## bare W(110) versus methylated amorphous SiO2 (a model of SiOCH), with 2.8 Si-CH3 and 1.4 OH per nm², initial uptake of pentakis(dimethylamido)tantalum after the inhibitor aniline (100 Pa; a full layer wherever it stays), precursor at 10 Pa
transition-state theory on optB88-vdW//r2SCAN+rVV10 (no better than guessing on published processes) results
remark: r2SCAN+rVV10 missed its lab check on sticking probabilities; first steps on ideal surfaces, not a film's selectivity; one patch of a glass that a learned potential made; the slab may have a lower form; this approach missed its lab check on selectivity; uptake on SiOCH is rough; uptake on W(110) is rough
log10 of the uptake rate on W(110) over that on SiOCH (150 °C): -4.1
log10 of the uptake rate on W(110) over that on SiOCH (250 °C): -5.3
log10 of the uptake rate on W(110) over that on SiOCH (350 °C): -6.0